Crystal, Space group, System, Functional, Remark, Apparent carrier concentration from the magnitude of the mean Hall coefficient at 295 K [×10²² cm⁻³], Hall mobility per nm of mean free path at 295 K [cm² V⁻¹ s⁻¹]
RuSn2, I4/mcm, r2SCAN structure, LAK + Boltzmann transport with a constant mean free path, the same calculation in r2SCAN missed its lab check, 3.76, 1.51
CaIr3Si7, R-3c, r2SCAN structure, PBEsol + Boltzmann transport with a constant mean free path, the same calculation in r2SCAN missed its lab check, 1.48, 1.36
α-Ti2Be17, -, r2SCAN structure, HSE06 + Boltzmann transport with a constant mean free path, the same calculation in r2SCAN missed its lab check, 1.90, 1.86
SrPd2Ge2, I4/mmm, r2SCAN structure, HSE06 + Boltzmann transport with a constant mean free path, the same calculation in r2SCAN missed its lab check, 14.8, 0.374
Ca2Pd2Ag, Immm, "r2SCAN structure, axes a < b < c", HSE06 + Boltzmann transport with a constant mean free path, the same calculation in r2SCAN missed its lab check, 2.05, 1.82
Nb4NiSi, P4/mcc, r2SCAN structure, HSE06 + Boltzmann transport with a constant mean free path, the same calculation in r2SCAN missed its lab check; so anisotropic that a polycrystal's value can lie far from the mean, 1.56, 1.99
TaNiGe, Pnma, "r2SCAN structure, axes b < a < c", r2SCAN+SOC + Boltzmann transport with a constant mean free path, the same calculation in r2SCAN missed its lab check, 2.56, 1.24
NaCl-type lanthanum monotelluride, -, r2SCAN structure, r2SCAN + Boltzmann transport with a constant mean free path, "this method missed its lab check; without dispersion, so weakly bound layers or chains may lie too far apart", 1.90, 2.33
La3Ga, Pm-3m, r2SCAN structure, r2SCAN+SOC + Boltzmann transport with a constant mean free path, the same calculation in r2SCAN missed its lab check; the lattice has imaginary phonons at 295 K in one or more functionals, 4.08, 1.37
ZrMo2 Laves phase, -, r2SCAN structure, r2SCAN + Boltzmann transport with a constant mean free path, "this method missed its lab check; the bands' parts of the mean Hall coefficient nearly cancel, so unequal scattering could change even its sign", 30.9, 0.168
BaAuSn3, I4mm, r2SCAN structure, r2SCAN+SOC + Boltzmann transport with a constant mean free path, the same calculation in r2SCAN missed its lab check; so anisotropic that a polycrystal's value can lie far from the mean, 0.495, 4.72
SrIn4, I4/mmm, r2SCAN structure, LAK + Boltzmann transport with a constant mean free path, the same calculation in r2SCAN missed its lab check; so anisotropic that a polycrystal's value can lie far from the mean, 0.648, 3.41
YAl2Ge2, P-3m1, r2SCAN structure, r2SCAN+SOC + Boltzmann transport with a constant mean free path, the same calculation in r2SCAN missed its lab check; so anisotropic that a polycrystal's value can lie far from the mean, 1.16, 2.98
SrPtIn2, Cmcm, "r2SCAN structure, axes a < c < b", PBEsol + Boltzmann transport with a constant mean free path, the same calculation in r2SCAN missed its lab check, 2.93, 1.19
NiPdP, P-62m, r2SCAN structure, PBEsol + Boltzmann transport with a constant mean free path, the same calculation in r2SCAN missed its lab check, 4.63, 1.12
CaPt2Ge2, P4/nmm, r2SCAN structure, HSE06 + Boltzmann transport with a constant mean free path, the same calculation in r2SCAN missed its lab check; the mean Hall coefficient's sign depends on the scattering that is assumed; so anisotropic that a polycrystal's value can lie far from the mean, 6.07, 0.760
C15 LaRh2, Fd-3m, r2SCAN structure, HSE06 + Boltzmann transport with a constant mean free path, the same calculation in r2SCAN missed its lab check, 2.34, 1.49
LuPdGa2, Cmcm, "r2SCAN structure, axes a < c < b", r2SCAN + Boltzmann transport with a constant mean free path, this method missed its lab check, 1.53, 2.67
YNiC2, Amm2, "r2SCAN structure, axes a < b < c", r2SCAN+SOC + Boltzmann transport with a constant mean free path, the same calculation in r2SCAN missed its lab check; the lattice has imaginary phonons at 295 K in one or more functionals; so anisotropic that a polycrystal's value can lie far from the mean, 1.26, 2.35
Na3AgIn2, Fd-3m, r2SCAN structure, HSE06 + Boltzmann transport with a constant mean free path, the same calculation in r2SCAN missed its lab check; may not be converged, 0.921, 1.96
LuZn3, Pnma, "r2SCAN structure, axes b < a < c", HSE06 + Boltzmann transport with a constant mean free path, the same calculation in r2SCAN missed its lab check, 2.78, 1.37
CaIrSn2, Cmcm, "r2SCAN structure, axes a < c < b", r2SCAN+SOC + Boltzmann transport with a constant mean free path, the same calculation in r2SCAN missed its lab check, 1.73, 1.72
SrPd3O4, Pm-3n, r2SCAN structure, r2SCAN+SOC + Boltzmann transport with a constant mean free path, "the same calculation in r2SCAN missed its lab check; it has a gap, or nearly one, in some functional, so may be no metal", 1.02, 0.446
YPtSn, Pnma, "r2SCAN structure, axes b < a < c", r2SCAN + Boltzmann transport with a constant mean free path, this method missed its lab check; so anisotropic that a polycrystal's value can lie far from the mean, 2.77, 1.19